DFT results

Task: estimate the RPBE at r2SCAN's lattice result for Mg on Al's site next to N on O's site in α-Al2O3 [R-3c] (charge +1, C1 symmetry).
Answer: nitrogen–oxygen bond distance in the defect center 1.464 angstrom and mean Mg–O distance (defect Mg to 2 O neighbours) 1.884 angstrom

Task: estimate the HSE06 at r2SCAN's lattice result for Al on Ge's site next to N on O's site in alpha-quartz GeO2 [P3121] (charge +1, C1 symmetry).
Answer: nitrogen–oxygen bond distance in the defect center 1.320 angstrom